Compound & Space group & Case & Functional & Result \\
\hline
monoclinic Br7STa3 & No. 8 & at 300 K & r2SCAN+rVV10 & lattice contribution to the thermal conductivity 4.3 W/m·K; lattice thermal conductivity κl in the absence of isotopic disorder 4.3 W/m·K; κL at 100 nm grain size 2.5 W/m·K; phonon thermal diffusivity Dph 2.8 mm²/s; volumetric specific heat at constant volume 1.56 MJ/(m³ K); heat-capacity-weighted mean anharmonic linewidth relative to frequency (%) 0.80 \\
2H delafossite CuO2Y & - & - & r²SCAN & combined compliance S11 + S12 (0 K) 5.07 1/TPa; S13 at 0 K -1.63 1/TPa; S33 at 0 K 4.57 1/TPa \\
monoclinic AsIrP & No. 14 & - & r²SCAN & Frohlich parameter (hole) 0.19; Frohlich parameter (electron) 0.31 \\
tetragonal Ca4GeP4 & No. 137 & - & r²SCAN & band center of the strongest IR absorption 230 cm⁻¹; IIR of the strongest band 1845 km/mol; IR intensity summed over all modes 5367 km/mol; wavenumber of the highest-lying longitudinal polar phonon 375 cm⁻¹ \\
tetragonal ordered Mg0.5Hg0.5SiP2 & No. 82 & conduction-band electrons & r2SCAN + SOC & Seebeck coefficient (1e+18 cm⁻³ doping, 300 K) -402 μV K⁻¹; Seebeck coefficient (1e+19 cm⁻³ doping, 300 K) -214 μV K⁻¹; Seebeck coefficient (1e+20 cm⁻³ doping, 300 K) -100 μV K⁻¹; Seebeck coefficient (1e+21 cm⁻³ doping, 300 K) -43 μV K⁻¹ \\
orthorhombic Au3In & No. 59 & - & r²SCAN & rms atomic displacement of gold per Cartesian direction at 298 K 0.145 Å; rms atomic displacement of indium per Cartesian direction at 298 K 0.125 Å \\
Ba2PdO2F2 & I4/mmm & - & r²SCAN & net magnetic moment μ 0.02 μB/atom \\
orthorhombic ordered Mg0.5Cd0.5Te0.5Se0.5 & No. 24 & p-type conduction & HSE06 + SOC & (PF/τ)_max (300 K, abs(S) ≥ 100 μV/K) 7.1 ×10¹⁰ W/(m K² s) \\